Calculated properties

When a neutral Zr self-interstitial (Zrᵢ) in Zr₆MnIn₂ (P6̄2m, No. 189) (27-atom simulation cell, with respect to the elemental phases) is calculated with HSE06 hybrid DFT (remark: doubtful: it includes the strain energy of another functional's geometry), the energy of formation is 3.09 eV.

We ran DFT (PBEsol) on a neutral vacancy on the Cu sublattice (V(Cu)) (site 2 of 3) in Pd₃Cu₅ (Cmmm, No. 65) (32-atom simulation cell, Cu-rich chemical potentials) and found that its energy of formation is 1.42 eV.

When neutral H at an interstitial site (Hᵢ) in TaWS₃Se (Pm, No. 6) (24-atom simulation cell, with respect to the elemental phases) is calculated with r2SCAN meta-GGA (remark: doubtful: it includes the strain energy of another functional's geometry), the energy of formation is -0.20 eV.

When a neutral In-on-Zn antisite (In(Zn)) in SrRhZnIn (R3m, No. 160) (32-atom simulation cell, with respect to the elemental phases) is calculated with SOGGA11 (remark: doubtful: it includes the strain energy of another functional's geometry), the energy of formation is 0.16 eV.

When a neutral vacancy on the Rh sublattice (V(Rh)) (site 1 of 2) in Rh₃PtTe₈ (C2/m, No. 12) (36-atom simulation cell, with respect to the elemental phases) is calculated with DFT (PBEsol) (remark: doubtful: the cell, or its vacuum, may be too small for this result), the energy of formation is 1.81 eV.

When a neutral vacancy on the Ti sublattice (V(Ti)) (site 1 of 2) in ordered Hf₀.₂₅Ti₀.₇₅Si (Pmc2₁, No. 26) (32-atom simulation cell, with respect to the elemental phases) is calculated with DFT (PBEsol), the energy of formation is 3.59 eV.

We ran SevenNet-l3i5 (machine-learned potential) on neutral H at an interstitial site (Hᵢ) in MgHfNi₄ (F4̄3m, No. 216) (24-atom simulation cell, with respect to the elemental phases) and found that its energy of formation is 0.20 eV.

When a neutral vacancy on the Se sublattice (V(Se)) (site 1 of 3) in In₄Ga₂Te₃Se₃ (P3m1, No. 156) (36-atom simulation cell, with respect to the elemental phases) is calculated with r2SCAN+rVV10, the energy of formation is 2.85 eV.

When a neutral vacancy on the Ge sublattice (V(Ge)) in AgCuHgGeSe₄ (I4̄, No. 82) (32-atom simulation cell, with respect to the elemental phases) is calculated with r2SCAN+D3(BJ)-ATM, the energy of formation is 2.70 eV.

When a neutral vacancy on the Ga sublattice (V(Ga)) (site 1 of 4) in ordered In₀.₅Ga₀.₅P₀.₈₇₅As₀.₁₂₅ (P1, No. 1) (32-atom simulation cell, with respect to the elemental phases) is calculated with AM05 (remark: doubtful: it includes the strain energy of another functional's geometry), the energy of formation is 3.61 eV.

We ran DFT (PBEsol) on a neutral O interstitial in Ti2InGa (P4/mmm) (32-atom cell, from the pure elements) and found that its energy of formation is -3.08 eV.

We ran HSE06 hybrid DFT on a neutral vacancy on the Ag sublattice (V(Ag)) in Ag₂CuTiS₄ (I4̄2m, No. 121) (40-atom simulation cell, with respect to the elemental phases) (remark: doubtful: it includes the strain energy of another functional's geometry) and found that its energy of formation is 1.61 eV.

We ran DFT (PBEsol) on a neutral vacancy on the Rh sublattice (V(Rh)) in Rh₂Pd (P3̄m1, No. 164) (27-atom simulation cell, Pd-rich chemical potentials) and found that its energy of formation is 1.92 eV.

We ran PET-OMat-S (machine-learned potential) on a neutral vacancy on the Fe sublattice (V(Fe)) in ZrFeGa₅ (P4/mmm, No. 123) (28-atom simulation cell, with respect to the elemental phases) and found that its energy of formation is 0.84 eV.

When a neutral S vacancy (next to 6 Pb) in MgPb3S4 (R-3m) (32-atom cell, from the pure elements) is calculated with HSE06 hybrid DFT (remark: doubtful: it includes the strain energy of another functional's geometry), the energy of formation is 2.21 eV.

We ran r2SCAN meta-GGA on neutral H at an interstitial site (Hᵢ) in Ag₃TiF₇ (R3m, No. 160) (33-atom simulation cell, with respect to the elemental phases) and found that its energy of formation is 0.71 eV.

When a neutral As-on-P antisite (As(P)) in ordered Ga₀.₇₅Al₀.₂₅P₀.₅As₀.₅ (Fmm2, No. 42) (32-atom simulation cell, with respect to the elemental phases) is calculated with r2SCAN meta-GGA, the energy of formation is 0.15 eV.

When a neutral Sn-on-As antisite in LiSnAs (R-3m) (24-atom cell, from the pure elements) is calculated with TPSS (remark: doubtful), the energy of formation is 1.10 eV.

We ran BLYP on a neutral Pd vacancy (site 4 of 5) in BaCaPd10 (Pmmm) (24-atom cell, from the pure elements) (remark: doubtful: it includes the strain energy of another functional's geometry) and found that its energy of formation is 0.18 eV.

When a neutral vacancy on the Zr sublattice (V(Zr)) (next to 6 N) in Hf₃Zr₂C₂N₃ (Cm, No. 8) (30-atom simulation cell, with respect to the elemental phases) is calculated with DFT (PBEsol), the energy of formation is 3.90 eV.

When a neutral Ti-on-Al antisite (Ti(Al)) in HfTi₅AlC₃ (R3m, No. 160) (40-atom simulation cell, with respect to the elemental phases) is calculated with SevenNet-0 (machine-learned potential), the energy of formation is 0.84 eV.

When a neutral vacancy on the Rh sublattice (V(Rh)) in Ca₂IrRh₃ (R3̄m, No. 166) (24-atom simulation cell, with respect to the elemental phases) is calculated with optB88-vdW (remark: doubtful: it includes the strain energy of another functional's geometry), the energy of formation is 1.46 eV.

We ran SCAN on a neutral vacancy on the Al sublattice (V(Al)) in PtAuAl₄ (P4/mmm, No. 123) (24-atom simulation cell, with respect to the elemental phases) (remark: doubtful: it includes the strain energy of another functional's geometry) and found that its energy of formation is 2.39 eV.

We ran DFT (PBEsol) on a neutral vacancy on the Nb sublattice (V(Nb)) in Ba₂TlNbO₆ (R3̄, No. 148) (40-atom simulation cell, with respect to the elemental phases) and found that its energy of formation is 16.42 eV.